First-principles data

Formula	Case	Functional	Remark	Result
V at an Ti site in a-Ti<sub>47</sub>N<sub>33</sub>O<sub>20</sub>	mean over sites	PBEsol on r2SCAN geometries	not checked against measurements; a learned potential made the glass; sites were chosen for an easy hop of the host's atom	attractive interaction energy with a neighbouring Ti vacancy (negative if repulsive) -0.14 eV; activation barrier for a jump into an adjacent vacant Ti site 1.18 eV; vacancy-mechanism activation energy referenced to Ti self-diffusion, ΔE<sub>m</sub> − E<sub>b</sub> with E<sub>b</sub> positive for attraction 0.28 eV
Si on Ti's site in amorphous Ti35Al15N50	mean over sites	r²SCAN	not checked against measurements; a learned potential made the glass; some hops don't start from their lowest state; only 2 sites gave a value; sites were chosen for an easy hop of the host's atom	attractive interaction energy with a neighbouring Ti vacancy (negative if repulsive) 0.11 eV; vacancy-mechanism activation energy referenced to Ti self-diffusion, ΔE<sub>m</sub> − E<sub>b</sub> with E<sub>b</sub> positive for attraction 0.16 eV
Cu on Ti's site in amorphous Ti42Si8N50	mean over sites	PBEsol on r2SCAN geometries	not checked against measurements; a learned potential made the glass; some hops differ from the host atom's; sites were chosen for an easy hop of the host's atom	attractive interaction energy with a neighbouring Ti vacancy (negative if repulsive) 0.25 eV